With PET-OMAD-S+D3(BJ) (machine-learned potential), we obtain for Ag2GaAlSe4 (I-42m) a lowest zone-center optical phonon frequency (negative if imaginary) of 40.75 cm-1. With MACE-MPA-0 (machine-learned potential), we obtain for W$_{5}$Ta$_{4}$ (C2/m) a lowest zone-center optical phonon frequency (negative if imaginary) of 82.90 cm-1.